DFT results

Crystal	Symmetry	System	Functional	Remark	Surface energy [J/m2]
MgIBr	P3̄m1	(101̄2) surface plane	r²SCAN+rVV10	-	0.24
LiAuO₂	I4₁22	(110) surface plane	r²SCAN+rVV10	perhaps lowered by a distortion	1.66
cubic antiperovskite La₃AlN	-	(100) surface plane	r²SCAN+rVV10	-	1.01
TiRh₂Cu	P4/mmm	(111) surface plane	DFT (r2SCAN)	-	2.17